| compound | symmetry | case | theory | remark | result |
|---|---|---|---|---|---|
| Sn solute at the Cu(111)∥BLG coincidence-lattice interface | - | solute density one per 0.66 nm², 12:13 coincidence cell, 16.1° rotation, graphene strained by -1.5% and -1.5% | r²SCAN+rVV10 | the same calculation in r2SCAN missed its lab check; an idealized interface, with no sites tried inside the graphene | Rice-Wang change in the work of separation per solute atom (negative if embrittling) (solute on the graphene fracture surface) 3.75 eV; change in the work of separation per area (solute on the graphene fracture surface) 0.91 J/m² |
| unsupported 6-cation-layer (101) slab cleaved from ferroelectric o-Hf0.5Zr0.5O2 (Pca21) | - | polar axis: c, ordering: alternate Hf/Zr planes, supercell: 1×2, O²⁻ transferred from negative to positive face: 1 per 74 Å² | r²SCAN+rVV10 | not checked against measurements; the k-mesh can miss a band edge | ionisation energy (polarization's positive face) 6.74 eV; ionisation energy (polarization's negative face) 6.16 eV; electron affinity (polarization's positive face) 2.84 eV; electron affinity (polarization's negative face) 2.26 eV; theoretical band gap (counting any surface states) 3.9 eV |
| bare Ru(0001) surface versus a methylated amorphous SiO2 surface used to model SiOCH, with 2.8 Si-CH3 and 1.4 OH per nm² | - | initial uptake of tricarbonyl(trimethylenemethane)ruthenium after the inhibitor N,N-dimethylaniline (100 Pa; a full layer wherever it stays), p_precursor = 10 Pa | transition-state theory on r²SCAN+rVV10 (no better than guessing on published processes) | this method missed its lab check on sticking probabilities; first steps on ideal surfaces, not a film's selectivity; one patch of a glass that a learned potential made; the slab may have a lower form; this approach missed its lab check on selectivity; uptake on Ru(0001) is rough; uptake on SiOCH may be too low | log10 of the uptake rate on Ru(0001) over that on SiOCH (150 °C) -1.7 |
| RuO3 on the (0001) surface of ruthenium precovered with 3.9 carbon atoms per nm² | - | surface cell area 1.02 nm² | rev-vdW-DF2 | the layer rearranges into a higher form than its reference, and a lower one may exist; an adsorbed state may be short-lived; the search may have missed a lower arrangement of the layer | net Bader charge on the adsorbate -1.03 e; work function change on adsorption 0.03 eV; highest harmonic wavenumber of the adsorbate 719 cm-1 |
| amorphous gallium zinc oxide with an atomic Ga:Zn ratio of 1:1 | - | Zn atom (neighbours O at 1.84, 1.89 and 2.13 Å; nearest metal Ga at 2.72 Å; 2.14 Å from the defect) at an O vacancy holding one H (charge 0; as H on metal; the missing O was bonded to 2 Ga and 2 Zn; nearest metals Ga at 1.6 Å, Ga at 1.7 Å, Zn at 2.1 Å, Zn at 2.4 Å and Zn at 2.9 Å) | LAK on r²SCAN geometries | a learned potential made the glass; this form is never the stable one in HSE06 | net s spin on the atom (in its PAW sphere) 0.023 electrons; net p spin on the atom (in its PAW sphere) 0.038 electrons; net d spin on the atom (in its PAW sphere) 0.013 electrons |
| amorphous 3:1:1 indium-gallium-zinc oxide | - | In atom (neighbours O at 2.08, 2.11, 2.21, 2.22 and 2.32 Å; nearest metal Zn at 3.19 Å; 2.2 Å from the defect) at an O vacancy (charge +2; the missing O was bonded to 3 In; nearest metals In at 2.2 Å, In at 2.2 Å, In at 2.7 Å, In at 3.4 Å and In at 3.6 Å) | r2SCAN | such values missed their lab check, which had only other elements; a learned potential made the glass; includes a lasting rearrangement of the glass | quadrupole coupling C_Q of ¹¹⁵In -187 MHz; field-gradient asymmetry η 0.47 |
| the first intermediate in the aqueous cleavage of the Si-O bond of Si(OH)3-OGa(OH)2(H2O) (a cluster model of a silicate of Ga) by HF with H3O⁺ | - | 3 further explicit waters, etchant at 1 mol/L, its parts already together, associative path; at this point: adduct | ωB97M-V/SMD//B3LYP-D4 | - | Si-O Wiberg bond order (bond to the leaving group) 0.72; intrinsic atomic orbital charge on the central Si 1.89 e; intrinsic atomic orbital charge on the leaving O -1.01 e; Si-F Wiberg bond order (new bond) 0.44 |
| CH3CHCHC(CH3)O on the Al-terminated (100) surface of RuAl | - | - | optB88-vdW//rev-vdW-DF2 | the same calculation in rev-vdW-DF2 missed its lab check on binding energies | harmonic free energy of adsorption at 10 Pa (200 °C) -1.37 eV; harmonic free energy of adsorption at 10 Pa (300 °C) -1.07 eV; harmonic free energy of adsorption at 10 Pa (400 °C) -0.77 eV |
| amorphous SiO2 with a methylated surface, used as a model of SiOCH, having 2.8 Si-CH3 and 1.4 OH per square nanometer | - | reaction O-H* + RuCpEt(CO)2 → O-Ru(C5H5)(CO)2* + C2H6 (RuCpEt(CO)2 = dicarbonyl(cyclopentadienyl)(ethyl)ruthenium) at a full inhibitor layer of acetic acid (bound by AcOH + OH* → C2H3O2* + H2O; 0.7 per nm²), in-plane cell area 1.45 nm², pressure of the gas 10 Pa | transition-state theory on optB88-vdW//r²SCAN+rVV10 | not checked against measurements; one patch of a glass that a learned potential made; the slab may have a lower form; with estimated vibrations | log10 of the net rate per site in s⁻¹, ignoring competing reactions (150 °C) -18.4; log10 of the net rate per site in s⁻¹, ignoring competing reactions (250 °C) -15.2; log10 of the net rate per site in s⁻¹, ignoring competing reactions (350 °C) -12.9 |
| ditantalum silicide | I4/mcm, no. 140 | disorder due to antisite defects, long-range order parameter S = 0.74, with 1 fully ordered and 0 fully disordered | PBEsol | - | root-mean-square displacement of the atoms from their lattice sites 0.31 Å; largest principal strain against the perfect crystal at equal volume (in any cell, uncertain by up to 2 points) 1.1 % |
| strained Si(001)-2x1:H (+1.5% in-plane, negative for compression) | - | reaction H* + H* → H2(g) (recombinative desorption; both atoms leave one Si atom) with both atoms from the first of two neighbouring top atoms that aren't dimerised (SiH-H and SiH-H), 2.44 nm² surface cell | r²SCAN+rVV10 | not checked against measurements; includes a rearrangement after desorption | desorption energy of the gaseous product -0.14 eV |
| germanium | Fd-3m, no. 227 | Ge recoil, primary knock-on atom with 4 bonds to Ge, directed along [-0.04 -0.73 1], 35° from head-on with a bonded neighbor, aimed 0.6 Å wide of the Ge atom 4.0 Å ahead, 144-atom system at 0 K | r²SCAN molecular dynamics | not checked against measurements | energy stored in the relaxed damage (after a recoil of 51.4 eV) 6.24 eV |
| amorphous InGaZnO4 (cooled at 3 K/ps) | - | O atom (neighbours Ga at 1.78 Å (which has 4 O), Zn at 1.92 Å (4 O), Zn at 1.95 Å (5 O); 2.55 Å from the defect) at an O vacancy holding one H (charge -1; as H on metal; the missing O was bonded to 2 In, 1 Ga and 1 Zn; nearest metals Zn at 1.7 Å, Ga at 1.7 Å, In at 2.0 Å, In at 2.3 Å and Zn at 3.2 Å) | LAK ΔSCF on r²SCAN geometries | not checked against measurements; a learned potential made the glass; it may ionize in a larger cell; metals trap two of the electrons, and in HSE06 such forms are almost never as stable as charge +1; without the cell's charged background, about 0.2 eV higher per unit of positive charge | core-level O 1s binding-energy shift (relative to its element's mean in the defect-free film) -0.56 eV |
| bare GaAs(110) | - | C atom (bonded to 2 H, O and C) of intact adsorbed EtOH, coverage 0.74 per nm² | r²SCAN ΔSCF on r²SCAN+rVV10 geometries | not checked against measurements | initial-state part of the C 1s shift (relative to C bonded to 2 H, O and C in gaseous EtOH) 1.42 eV |
| unsupported 6-cation-layer (001) slab cleaved from ferroelectric o-HfO2 (Pca21) | - | polar c axis, 2 NH3 adsorbed on each surface per 26 Å² cell, surfaces labeled by the as-cut polarization | r²SCAN+rVV10 | not checked against measurements; the film left that phase as it relaxed, and what it became depends on the search | mean bond length of NH3 bound to 1 cation (at the polarization's negative face) 2.32 Å; mean Bader charge of NH3 bound to 1 cation (at the polarization's negative face) 0.05 e; mean bond length of O bound to 2 cations (at the polarization's negative face) 2.03 Å; mean Bader charge of O bound to 2 cations (at the polarization's negative face) -1.29 e; mean bond length of O bound to 4 cations (at the polarization's negative face) 2.19 Å; mean Bader charge of O bound to 4 cations (at the polarization's negative face) -1.35 e |
| borophosphosilicate glass with three B and two P to 14 Si (modelled as Si28B6P4O75) | - | reaction P=O + NH3 → P(NH2)-OH of one molecule with one P=O bond, at one 1.45 Å bond picked as typical, with the attacked P bonded to O at 1.45, O at 1.56, O at 1.57 and O at 1.58 Å, and the double bond's O to 1 P | r²SCAN+rVV10 | this method missed its lab check on reaction energies; the glass is a bond-switching model | free energy of reaction (each gas at 1 bar, 25 °C) 1.15 eV; free energy of reaction (each gas at 1 bar, 400 °C) 1.78 eV; free energy of reaction (each gas at 1 bar, 900 °C) 2.58 eV |
| zinc-blende aluminium phosphide | - | germanium incorporated on the aluminum sublattice, N_defect = 1e20 cm^-3, charge state +1, free-carrier scattering omitted | PBEsol (partly with r²SCAN force constants) + T-matrix and Boltzmann transport | the same calculation in r2SCAN missed its lab check on dopants that give free carriers | mean phonon-defect scattering rate from the mass change alone (1 THz) 0.14 ns⁻¹; mean phonon-defect scattering rate from the mass change alone (1.5 THz) 0.95 ns⁻¹; mean phonon-defect scattering rate from the mass change alone (2 THz) 5.1 ns⁻¹; mean phonon-defect scattering rate from the mass change alone (3 THz) 88 ns⁻¹; mean phonon-defect scattering rate from the mass change alone (4 THz) 44 ns⁻¹; mean phonon-defect scattering rate from the mass change alone (6 THz) 28 ns⁻¹ |
| ligand-exchange intermediate for MoF5(g) + Al(CH3)2Cl(g) → MoClF4(g) + Al(CH3)2F(g) | - | doublet, with both the old and the new bonds | PBE0-D3(BJ)//ωB97X-D3(BJ) (ωB97X-V for some structures) | not checked against measurements | enthalpy at 298 K relative to the separated reactants -141.8 kJ/mol |
| α-aluminium oxide | - | defect pair of a native oxygen interstitial and carbon incorporated on the aluminum sublattice, charge -3, C1 symmetry, local vibrational mode: the 2nd highest of 3, mainly a stretch of O-C | r2SCAN | - | share of the mode's kinetic energy (on the defect's C) 0.63; share of the mode's kinetic energy (on an O 1.27 Å from the defect's C) 0.32; share of the mode's kinetic energy (on the defect's O) 0.02; angle of the motion from the c axis (for the defect's C) 18 degrees |
| isolated neutral Co–Mo atom pair | - | molybdenum projectile, cobalt target at rest, energies in the laboratory system, classical scattering by the repulsive branch of the lowest state identified | scalar-relativistic r²SCAN | not checked against measurements | nuclear stopping cross section (at 263 eV) 445 eV Å²; nuclear stopping cross section (at 788 eV) 871 eV Å²; nuclear stopping cross section (at 2628 eV) 1680 eV Å²; nuclear stopping cross section (at 7884 eV) 2700 eV Å² |
| TiN(001)/a-HfO2/TiN(001) stack with 5.2 extra O atoms per nm² | - | Hf atom (bonded to 7 O at 2.02 to 2.32 Å; 3.1 Å from the defect's centre; 3.1 Å into the amorphous HfO2 from the electrode's outer plane) at Al on N's site (0.7 Å outside the electrode's outer plane) in a stack | LAK ΔSCF on r²SCAN geometries | atoms' shifts narrowly missed their lab check; one small model of the interface; the stack has a lower, rebuilt form; includes a wider rearrangement of the stack; atoms move off their sites; the shift's zero is unsure by a few tenths of an eV; the frozen core made Hf's shifts 21% too large in test molecules | core-level Hf 4f binding-energy shift (relative to the mean line 3 to 5.5 Å from the metal in the amorphous HfO2 without the defect) 0.22 eV |
| Mn occupying a Sc site at the coincidence-site-lattice Σ3 (112)[1-10] symmetric tilt boundary in L1_2 Al3Sc | - | 1.64 nm² per solute atom | RPBE | not checked against measurements; the cut leaves faces that lie above the crystal's plain ones | Rice-Wang change in the work of separation per solute atom (negative if embrittling) (solute at its most stable site on either fracture surface) -0.26 eV |
| (0001) face of beta-Si3N4 bearing 6.0 NH2 and 6.0 NH species per square nanometre | - | Br atom (bonded to Br) of intact adsorbed Br2, surface concentration Γ = 0.67 nm⁻² | PBEsol ΔSCF on r²SCAN+rVV10 geometries | not checked against measurements; less sure, as electrons probably drifted into a level that the hole pulls down | core-level Br 3d5/2 binding-energy shift (relative to Br bonded to Br in gaseous Br2) -4.74 eV |
| reactant complex of the gas-phase reaction Si(CH3)3(N(CH3)2) + Si(NH2)(OSiH3)3 → Si(CH3)3(NH2) + Si(OSiH3)3(N(CH3)2) | - | singlet; second reactant: a molecular model of an amino group on oxide; surface modeled: silicon oxynitride | ωB97X-D3(BJ) | - | Si-N distance (longer bond that the reaction forms) 4.01 Å; Si-N Mayer bond order (longer bond that the reaction forms) 0.00 |